We ran HSE06 + spin-orbit coupling on electrons in hexagonal Al4SiC4 and found that its S (600 K, doping 1e+18 cm⁻³) is -551 uV/K, its S (600 K, doping 1e+19 cm⁻³) is -354 uV/K, its S (600 K, doping 1e+20 cm⁻³) is -171 uV/K and its S (600 K, doping 1e+21 cm⁻³) is -49 uV/K. We ran DFT-r2SCAN on the 197Au Mössbauer spectrum of Sr2Pt4AuSb3 in P-4m2 and found that its electric quadrupole splitting at the gold nucleus is 0.99 mm/s, its V_zz at the Au nucleus is 9.38 ×10²¹ V/m² and its asymmetry parameter of the electric field gradient at Au is 0.00. When Fe substituting for In in PrInO3 perovskite is calculated with r2SCAN with HSE06 band edges (remark: 4f levels left out), the (0/-1) CTL below the CBM is 0.70 eV. When Ni(001) on SiO2(111) (α-cristobalite structure) is calculated with r2SCAN+rVV10 (remark: this method failed a lab check: a work of adhesion's change between two substrates), the W_sep is 0.47 J m⁻², the min(W_sep, 2γ_metal) is 0.47 J m⁻² and the Young–Dupré contact angle is 147 degrees. In experiments on Ni on SiO2, the work of adhesion is 1.02 J/m² (liquid metal, sessile drop). When Mn3In2O8 in P-1 is calculated with r2SCAN+U, the d ln M/d ln V is 0.33 and the hydrostatic bulk modulus is 159 GPa. When the 193Ir Mössbauer spectrum of Li4GaIrO6 in C2 is calculated with DFT-r2SCAN, the electric quadrupole splitting at the iridium nucleus is 2.91 mm/s, the V_zz at the Ir nucleus is 18.9 ×10²¹ V/m² and the asymmetry parameter of the electric field gradient at Ir is 0.07. When Sr2IrZn3Ge4 in P-4m2 is calculated with DFT-r2SCAN, the magnitude of C_Q(Ir) is 102 MHz and the maximum iridium nuclear quadrupole resonance (NQR) frequency is 51.2 MHz. When Y2Ir5GeB2 in P4/mbm is calculated with DFT-r2SCAN, the V_zz at the B nucleus is -0.30 ×10²¹ V/m², the magnitude of C_Q(B) is 0.293 MHz and the maximum boron nuclear quadrupole resonance (NQR) frequency is 0.151 MHz. When Mo on V's site in BiZn2VO6 in P-1 (in the growth that favours it most) is calculated with r2SCAN with HSE06 band edges, the formation energy with the Fermi level at midgap is 0.04 eV. We ran r2SCAN+rVV10 on BiFeO in P2/c and found that its net spin moment is 0.00 μB/atom. When CaCoO(AsO4) in P212121 is calculated with r2SCAN+U, the m*_h,a is 1.9 m0, the effective hole mass along the crystallographic c axis is 5.5 m0 and the hole eff. mass (b direction) is 11 m0. We ran DFT-r2SCAN on AgNiPtO4 in Imma and found that its spin wave stiffness parameter D_sw is 266 meV Å² and its exchange constant A is 1.3 pJ/m. We ran r2SCAN + spin-orbit coupling on Mg2Ga2S5 in P-3m1 and found that its intrinsic charge-carrier density (n_i, 900 K) is 9.5e+14 per cm³. When the 193Ir Mössbauer spectrum of LaIrCuGe2 in I-4m2 is calculated with DFT-r2SCAN, the electric quadrupole splitting at the iridium nucleus is -2.35 mm/s, the V_zz at the Ir nucleus is -15.2 ×10²¹ V/m² and the asymmetry parameter of the electric field gradient at Ir is 0.00. When As in an interstitial position in anatase TiO2 is calculated with r2SCAN with HSE06 band edges (remark: further charges may be stable), the (+5/+3) CTL below the CBM is 0.63 eV. When Mn3C2 in R-3c is calculated with r2SCAN + spin-orbit coupling, the magnetocrystalline anisotropy constant is 0.21 MJ/m³, the magneto-crystalline anisotropy energy E_MCA is 0.021 meV per magnetic atom, the μ₀H_a is 0.32 T, the magnetic hardness parameter κ is 0.31 and the theoretical limit of the magnetic energy product (BH)_max is 337 kJ/m³. When Nb on U's site in PbUO4 in Pbcm (in the growth that favours it most) is calculated with r2SCAN with HSE06 band edges, the formation energy with the Fermi level at midgap is 0.62 eV. We ran DFT-r2SCAN on Sr2Zn in I4/mmm and found that its Sr-4d N(E_F) per eV per Sr atom is 0.54 and its Zn-3d N(E_F) per eV per Zn atom is 0.004. When Mn2Ni3Pt2 in C2/m is calculated with r2SCAN + spin-orbit coupling, the Mn orbital moment for magnetization along the b axis is 0.035 Bohr magnetons, the Pt orbital moment for magnetization along the b axis is 0.009 Bohr magnetons, the m_L(Mn) with the spin axis along [1 0 0.03] is 0.030 Bohr magnetons and the m_L(Pt) with the spin axis along [1 0 0.03] is 0.035 Bohr magnetons. We ran r2SCAN with HSE06 band edges on a Ba interstitial in Ba3AlF9 in Pnma (in the growth that favours it most) and found that its formation energy with the Fermi level at midgap is -0.13 eV. When C32H32N2O2 in P-1 is calculated with r2SCAN+rVV10 shifted to the HSE06 gap, the direct absorption coefficient at 589 nm is 16 per μm. We ran DFT-HSE06 on RbY6C2Br12 in P-1 and found that its calculated smallest valence-to-conduction band separation at the same k-point is 1.03 eV. We ran r2SCAN+rVV10 on I-42d SiO2(101) on I41/amd YPO4(110) and found that its W_sep is 0.81 J m⁻² and its interface dipole potential step ΔV is 0.56 eV. When Sr2FeO3I in P4/nmm is calculated with r2SCAN + spin-orbit coupling, the magnetocrystalline anisotropy constant is -0.16 MJ/m³ and the magneto-crystalline anisotropy energy E_MCA is -0.12 meV per magnetic atom. When the 197Au Mössbauer spectrum of YAuO2 in R-3m is calculated with DFT-r2SCAN, the electric quadrupole splitting at the gold nucleus is -3.92 mm/s, the V_zz at the Au nucleus is -36.9 ×10²¹ V/m² and the asymmetry parameter of the electric field gradient at Au is 0.00. We ran r2SCAN+rVV10 and r2SCAN on Ba3Sr2CaTe6 in C2/m and found that its polaron effective mass m_p* (holes) is 0.76 m0. We ran r2SCAN+rVV10 shifted to the HSE06 gap on KHgF in P4/nmm and found that its direct absorption coefficient at 589 nm is 15 per μm. When the 193Ir Mössbauer spectrum of Zr3Ir2AuZn3 in P-62m is calculated with DFT-r2SCAN, the electric quadrupole splitting at the iridium nucleus is 5.25 mm/s, the V_zz at the Ir nucleus is 34.0 ×10²¹ V/m² and the asymmetry parameter of the electric field gradient at Ir is 0.00. When La6PaO12 in R-3 is calculated with DFT-r2SCAN, the spin wave stiffness parameter D_sw is 752 meV Å² and the exchange constant A is 0.94 pJ/m. When Ca3F7 in C2/m is calculated with r2SCAN shifted to the HSE06 gap, the Abbe number is 8.1. We ran DFT-r2SCAN on LaAuAl4Si2 in R-3m and found that its magnitude of C_Q(Au) is 84.4 MHz and its maximum gold nuclear quadrupole resonance (NQR) frequency is 42.2 MHz. When Fe7ZnAl4 in P-3m1 is calculated with DFT-r2SCAN, the N(E_F) is 0.45 per eV per atom and the γ_bare is 12.7 mJ/(mol K²).